DFT results

| compound | space group | system | method | result |
|---|---|---|---|---|
| carbon (C) | Fd-3m | substitutional N on the C site at the 90° Shockley partial dislocation, Burgers vector 1/6⟨112⟩, line along ⟨110⟩, glide plane (111), core structure: glide set, with the double-period reconstruction, one defect per 10.1 Å of line | r2SCAN meta-GGA | shortest bond length of N at the dislocation core in the 0 charge state 1.46 Å; Loewdin partial charge of the nitrogen atom at the dislocation core, for overall defect charge 0 -0.23 e; Hirshfeld moment on the N atom at the dislocation core (q = 0) 0.08 μB; distance from the dislocation core center to the most stable site, q = 0 2.1 Å; ΔV/V (Voronoi) of its most favorable site in the clean core (q = 0) 6.4 % |
| silicon carbide (SiC) | F-43m | substitutional N on the C site at the Si-core 30° Shockley partial, Burgers vector 1/6⟨112⟩, line along ⟨110⟩, glide plane (111), core structure: glide set, with its core atoms paired along the line, one defect per 12.3 Å of line | r2SCAN meta-GGA | shortest bond length of N at the dislocation core in the +1 charge state 1.84 Å; Loewdin partial charge of the nitrogen atom at the dislocation core, for overall defect charge +1 -0.87 e; distance from the dislocation core center to the most stable site, q = +1 2.4 Å; ΔV/V (Voronoi) of its most favorable site in the clean core (q = +1) -3.0 % |